crystal & space group & system & functional & remark & result \\
\hline
(101)-oriented tetragonal CoNi$_5$ surface & P4/mmm & 9.5-Å-thick slab & PBEsol & - & net moment 0.8 μB/atom \\
hexagonal Mo$_2$Ir$_3$Co$_3$ & P$\bar{6}$m2 & - & PBEsol & - & density of states within about 0.4 eV of the Fermi level 0.803 states/eV per atom; spin polarisation near the Fermi level 3.69 %; largest spin moment on one atom 0.586 μB \\
cubic Rb$_3$CrF$_6$ & Fm$\bar{3}$m & - & r2SCAN+rVV10 & - & net moment 0.3 μB/atom \\
trigonal BaMgIn$_2$Ga$_2$ & P$\bar{3}$m1 & - & HSE12s & - & density of states within about 0.4 eV of the Fermi level 0.430 states/eV per atom \\
Fe3Co & C2/m & - & HSE06 & - & density of states within about 0.4 eV of the Fermi level 0.297 states/eV per atom; spin polarisation near the Fermi level -35.37 %; largest spin moment on one atom 3.047 μB \\
TiPd & P4/mmm & Cu substituting for Pd, 1 in 16 & r2SCAN+rVV10 & - & density of states within about 0.4 eV of the Fermi level 1.105 states/eV per atom \\
ilmenite-type CaSnO$_3$ & - & - & HSE06+BSE & - & refractive index at 589 nm with excitons 2.011 \\
SbP & P-1 & neutral Sb-on-P antisite, 36-atom cell & r2SCAN+D3(BJ) & doubtful: the cells may differ in a second way, such as a distortion that only some of them made, so their differences needn't come from the stated change & density of states within about 0.4 eV of the Fermi level 0.154 states/eV per atom \\
CdHg4ZnS6 & Cm & (010) surface, 12.2 Å film & r²SCAN & - & electron affinity 4.9 eV \\
cubic LaScGa$_2$ & Fm$\bar{3}$m & - & PET-OMat-S (machine-learned potential) & - & longitudinal speed of sound in a polycrystal 4.196 km/s; transverse speed of sound in a polycrystal 2.272 km/s; elastic Debye temperature 265.1 K \\
L12 Fe$_3$Pt & - & Fe-site Hf, on 1 of 24 sublattice sites & r²SCAN & doubtful: the cells may differ in a second way, such as a distortion that only some of them made, so their differences needn't come from the stated change & density of states within about 0.4 eV of the Fermi level 0.709 states/eV per atom; spin polarisation near the Fermi level -68.96 %; net spin moment of the cell 69.83 μB; largest spin moment on one atom 3.284 μB \\
SrCaCo4Ga2B2 & C2 & - & AM05 & doubtful: it includes the strain energy of another functional's geometry & energy of formation -0.1 eV/atom \\
LaNiPt3Ga6 & P-6m2 & - & r²SCAN & - & computed band gap 0.0 eV \\
SnGe & P-1 & neutral Ge vacancy (site 2 of 3), 24-atom cell & HSE06 & - & density of states within about 0.4 eV of the Fermi level 0.150 states/eV per atom \\
triclinic PdGaF$_6$ & P$\bar{1}$ & neutral vacant Ga site, vs. pure elements, 32 atoms/cell & AM05 & doubtful: it includes the strain energy of another functional's geometry & defect formation energy 7.3 eV \\
LaScZnIn & P42/mmc & - & r²SCAN & - & bulk modulus 56 GPa \\
hexagonal Ti$_4$C$_2$PSe & P$\bar{6}$m2 & neutral P-on-Se antisite, simulation box of 32 atoms & LDA & - & density of states within about 0.4 eV of the Fermi level 0.471 states/eV per atom \\
trigonal Pt$_3$S$_2$Se$_2$Te$_2$ & P3m1 & neutral Te-on-Pt antisite (next to 3 S and 3 Se), vs. pure elements, 36 atoms/cell & rVV10 & - & defect formation energy 1.3 eV \\
hexagonal Zr$_2$In & P6$_3$/mmc & neutral H in an interstitial position, 36-atom cell, Zr-rich growth conditions & r²SCAN & - & defect formation energy -0.4 eV \\
La2CuSbS5 & Ima2 & Hg substituting for Sb, 1 in 4 & HSE06 & - & substitution energy 2.4 eV \\
monoclinic NaTaBr$_6$ & C2/m & sheet, 1-layer-thick film & r2SCAN+D3(BJ) & - & hole mass (harmonic mean over directions) 1.995 m_e \\
orthorhombic NbIr & Pmma & Ir-site Zn (site 1 of 2), on 1 of 12 sublattice sites & PET-MAD-S 1.6 (machine-learned potential) & - & substitution energy 1.1 eV \\
orthorhombic TiCoSn & Pnma & - & PBEsol & - & density of states within about 0.4 eV of the Fermi level 0.569 states/eV per atom \\
tetragonal Ba$_5$Pb$_3$O$_8$ & I4mm & - & HSE06+D3 & doubtful: the cell and its end members may not have kept one structure & energy of mixing from PbO and BaO in the P4/nmm structure -7.207 meV/atom \\
BaPdSiGe2 & I4mm & (100) surface, 4.5 Å film & r2SCAN+SOC & doubtful: it includes the strain energy of another functional's geometry & surface energy 0.8 J/m2 \\
rhombohedral PdNi$_5$Te$_6$Se$_2$ & R3m & - & r²SCAN & - & energy of formation -0.3 eV/atom \\
(010)-oriented orthorhombic TiMoAl$_2$ surface & Imm2 & 8.4-Å-thick slab & HSE06 & doubtful: it includes the strain energy of another functional's geometry & surface energy 2.0 J/m2 \\
(0001)-oriented hexagonal Mg$_3$YZn$_3$ surface & P6$_3$/m & 9.1-Å-thick slab & r2SCAN+D3(BJ)-ATM & doubtful & density of states within about 0.2 eV of the Fermi level 0.645 states/eV per atom \\
Ni2CuIn2 & P3m1 & (11-20) surface, 6.3 Å film & PBEsol & - & density of states within about 0.2 eV of the Fermi level 0.619 states/eV per atom \\
MnCr2TaO8 & - & (010) film, about 10 Å thick (on the ordered crystal's own axes), with Se for the outermost O & r²SCAN & - & work function 5.8 eV \\
(100)-oriented monoclinic MnCo$_4$Ni$_8$ surface & C2/m & 7.8-Å-thick slab & HSE06 & - & computed band gap 0.0 eV \\
Mg3ZnTe4 & Cm & - & PBEsol & - & mean electron mass 0.16 m_e \\